| Compound | Symmetry | Case | Method | Remark | Result |
|---|---|---|---|---|---|
| IrO2 | P42/mnm | - | r²SCAN | - | near-Fermi-level density of states (DOS, window half-width ≈ 0.2 eV) 0.485 states/eV per atom; arithmetic mean of the Voigt and Reuss shear moduli 104.6 GPa; isotropic Young's modulus in the Voigt–Reuss–Hill (VRH) scheme 280.9 GPa; single-crystal elastic constant C11 333.3 GPa; single-crystal elastic constant C12 279.4 GPa; single-crystal elastic constant C13 214.1 GPa |
| zeta-Nb4C3 | - | - | LDA | - | near-Fermi-level density of states (DOS, window half-width ≈ 0.2 eV) 0.388 states/eV per atom |
| Ag2CuSn | Pmm2 | at 5 GPa | GGA-PBE | - | near-Fermi-level density of states (DOS, window half-width ≈ 0.2 eV) 0.260 states/eV per atom |
| Nb3RuCN2 | I4mm | at 4 GPa | r²SCAN | - | near-Fermi-level density of states (DOS, window half-width ≈ 0.2 eV) 0.522 states/eV per atom |
| AlCu | Pm-3m | - | GGA-PBEsol | - | near-Fermi-level density of states (DOS, window half-width ≈ 0.2 eV) 0.324 states/eV per atom; Fermi velocity averaged over the Fermi surface 8.850 10⁵ m/s |
| BC8 Ge | - | - | GGA-PBE | - | near-Fermi-level density of states (DOS, window half-width ≈ 0.2 eV) 0.198 states/eV per atom; energy relative to the lonsdaleite phase 120.8 meV per atom |
| NbW3S8 | - | sheet, +1.2% uniaxial strain along a shortest lattice vector | GGA-PBE | - | near-Fermi-level density of states (DOS, window half-width ≈ 0.2 eV) 0.293 states/eV per atom |
| Fe2Co3Pt3 | P4mm | +1% uniaxial strain along [100] | r²SCAN | - | near-Fermi-level density of states (DOS, window half-width ≈ 0.2 eV) 0.589 states/eV per atom; spin polarization near EF -50.35 %; largest single-site spin moment (m_max) 3.191 Bohr magnetons |
| YCo3B2 | P6/mmm | +3% biaxial strain in the (0001) plane, other dimensions held | revPBE | - | near-Fermi-level density of states (DOS, window half-width ≈ 0.2 eV) 0.590 states/eV per atom |
| ZrTiNi2Si4 | Pm | +1.5% biaxial strain in the (010) plane | WC | - | near-Fermi-level density of states (DOS, window half-width ≈ 0.2 eV) 0.335 states/eV per atom |
| V3PdCu3Mg | P4mm | +1.2% biaxial strain in the (001) plane | GGA-PBE | doubtful: the average over energy may be far from the value at the Fermi level itself, and can even change the other way | near-Fermi-level density of states (DOS, window half-width ≈ 0.2 eV) 0.598 states/eV per atom |
| La2TiFeO6 | Fm-3m | - | r²SCAN | - | near-Fermi-level density of states (DOS, window half-width ≈ 0.2 eV) 0.252 states/eV per atom; spin polarization near EF -99.79 %; largest single-site spin moment (m_max) 3.780 Bohr magnetons |
| θ-TaN | P-6m2 | +0.8% uniaxial strain along [1-100] | revPBE | - | near-Fermi-level density of states (DOS, window half-width ≈ 0.2 eV) 0.033 states/eV per atom; E_strain 1.141 meV per atom; σ_uniaxial (tensile > 0) 4.329 GPa |
| ZrHfN2 | P-6m2 | - | TPSS | - | near-Fermi-level density of states (DOS, window half-width ≈ 0.2 eV) 0.268 states/eV per atom |
| CuGaAl | Fmmm | - | PBEsol+SOC | - | near-Fermi-level density of states (DOS, window half-width ≈ 0.2 eV) 0.321 states/eV per atom |
| MnPdCo2 | P4mm | - | LDA | - | near-Fermi-level density of states (DOS, window half-width ≈ 0.2 eV) 1.360 states/eV per atom; spin polarization near EF -28.42 %; largest single-site spin moment (m_max) 3.375 Bohr magnetons |
| Na6CSe | Pmmm | - | GGA-PBEsol | - | near-Fermi-level density of states (DOS, window half-width ≈ 0.2 eV) 0.297 states/eV per atom |
| InBNAs | R3m | - | LDA | - | near-Fermi-level density of states (DOS, window half-width ≈ 0.2 eV) 0.032 states/eV per atom |
| Ti2CS2 | I4/mmm | on the lattice of Hf2CS2 | optB88-vdW | - | near-Fermi-level density of states (DOS, window half-width ≈ 0.2 eV) 0.518 states/eV per atom |
| Zn2PbSn | Pm | +1% biaxial strain in the (001) plane | GGA-PBE | - | near-Fermi-level density of states (DOS, window half-width ≈ 0.2 eV) 0.403 states/eV per atom; Fermi velocity averaged over the Fermi surface 11.04 10⁵ m/s; E_strain 1.024 meV per atom; average in-plane normal stress (+ tensile, − compressive) 0.642 GPa |
| Ba2PbSnO6 | P4/mmm | +0.75% uniaxial strain along [100] | GGA-PBEsol | doubtful | near-Fermi-level density of states (DOS, window half-width ≈ 0.2 eV) 0.051 states/eV per atom |
| Ni2Al | P-3m1 | -1% biaxial strain in the (11-20) plane | vdW-DF-C09 | - | near-Fermi-level density of states (DOS, window half-width ≈ 0.2 eV) 0.527 states/eV per atom |
| Ru2Co3Ni3 | P4mm | - | SCAN | - | near-Fermi-level density of states (DOS, window half-width ≈ 0.2 eV) 0.826 states/eV per atom; spin polarization near EF -32.38 %; largest single-site spin moment (m_max) 2.021 Bohr magnetons |
| B2 MgSc | Pm-3m | -1.6% uniaxial strain along [110] | MS2 | - | near-Fermi-level density of states (DOS, window half-width ≈ 0.2 eV) 1.053 states/eV per atom; Fermi velocity averaged over the Fermi surface 3.602 10⁵ m/s |
| CaMnS3 | I4/m | - | GGA-PBE | - | near-Fermi-level density of states (DOS, window half-width ≈ 0.2 eV) 0.222 states/eV per atom; spin polarization near EF -54.69 %; largest single-site spin moment (m_max) 2.970 Bohr magnetons |
| In3NAs2 | P3m1 | - | WC | - | near-Fermi-level density of states (DOS, window half-width ≈ 0.2 eV) 0.133 states/eV per atom |
| TiNbN2 | C2/m | +1.5% uniaxial strain along [010] | rSCAN | - | near-Fermi-level density of states (DOS, window half-width ≈ 0.2 eV) 0.390 states/eV per atom; E_strain 2.418 meV per atom; σ_uniaxial (tensile > 0) 5.582 GPa |
| HfCrFe2 | P4/mmm | -1.2% uniaxial strain along [001] | GGA-PBE | - | near-Fermi-level density of states (DOS, window half-width ≈ 0.2 eV) 1.179 states/eV per atom; Fermi velocity averaged over the Fermi surface 1.957 10⁵ m/s; E_strain 1.719 meV per atom; σ_uniaxial (tensile > 0) -2.627 GPa |
| Pt6TiSi2 | P-6 | at 9 GPa | r²SCAN | - | near-Fermi-level density of states (DOS, window half-width ≈ 0.2 eV) 0.202 states/eV per atom |
| W5Ir | Cmmm | at 7.5 GPa | GGA-PBE | - | near-Fermi-level density of states (DOS, window half-width ≈ 0.2 eV) 0.838 states/eV per atom |
| HfTi3C2N2 | Pmm2 | -1.5% uniaxial strain along [010] | r²SCAN | - | near-Fermi-level density of states (DOS, window half-width ≈ 0.2 eV) 0.252 states/eV per atom |
| PbVCSn | Pmm2 | - | GGA-PBE | - | near-Fermi-level density of states (DOS, window half-width ≈ 0.2 eV) 0.637 states/eV per atom; Fermi velocity averaged over the Fermi surface 2.910 10⁵ m/s |